{"compound": "monoclinic Ge2BiSbTe5", "space_group": "Cm, No. 8", "system": "(010)-oriented surface, 6.1 Å thick layer", "method": "GGA-PBEsol", "electron affinity χ [eV]": 3.81}
{"compound": "Hf2TiSnO8", "space_group": "Cm", "method": "RPBE", "remark": "doubtful", "electron effective mass m* [m₀]": 1.53}
{"compound": "ScInAlGaN4", "space_group": "Pm", "method": "HSE06", "calculated bandgap [eV]": 3.05}
{"compound": "SnSi2S3O3", "space_group": "P1", "method": "GGA-PBEsol", "mean nearest-neighbor distance dNN(S) [Å]": 2.134}
{"compound": "trigonal Mo4S2AsTe5", "space_group": "P3m1, No. 156", "system": "two solute atoms far from each other", "method": "r2SCAN+rVV10", "remark": "doubtful", "pair interaction energy E_int (negative values indicate attraction) [eV]": 0.336}
{"compound": "trigonal CrMoCN", "space_group": "P3m1, No. 156", "method": "GGA-PBE", "remark": "doubtful; without LO-TO splitting", "maximum zone-center phonon frequency (no LO-TO splitting) [cm-1]": 689}
{"compound": "monoclinic SnGeO4", "space_group": "P2_1/c, No. 14", "system": "(001)-oriented surface, 7.4 Å thick layer", "method": "GGA-PBEsol", "surface energy per unit area [J m-2]": 1.50}
{"compound": "wurtzite ZnO", "space_group": "P6_3mc, No. 186", "system": "neutral zinc vacancy, 36-atom host supercell", "method": "r²SCAN", "remark": "doubtful: the moment doesn't fit the electron count, so bands are partly filled on this k-mesh", "net spin magnetisation per cell [μ_B]": 1.851, "maximum local spin moment [μ_B]": 0.236}